DFT results

compound	case	functional	remark	⁷¹Ga quadrupole coupling constant (C_Q) [MHz]
amorphous InGaZnO4 (a-InGaZnO4)	Ga atom (bonded to 4 O at 1.80 to 1.90 Å), undefected host, quenched structure no. 2	HSE06 on r2SCAN geometries	such values missed their lab check; a learned potential made the glass	17.9